Calculated properties

1. SiC (P63mc), Si vacancy at the Si core of the basal 90° Shockley partial, 4H polytype, Burgers vector 1/3⟨1-100⟩, line along ⟨11-20⟩, glide plane (0001), core structure: glide set, with the single-period reconstruction, one defect per 12.3 Å of line: HSE06 on r²SCAN geometries (remark: the same calculation in r2SCAN missed its lab check in Si; may include the metastable core's own relaxation; a neighbour fills the vacancy at the core or in the bulk) binding energy to the dislocation (positive if they attract, Fermi level 0.76 eV above the valence band) 3.63 eV, binding energy to the dislocation (positive if they attract, Fermi level 2.61 eV above the valence band) 3.84 eV